InAl$_{3}$As$_{3}$Bi [P3m1] | BEEF-vdW | E$_{form}$ -0.21 eV per atom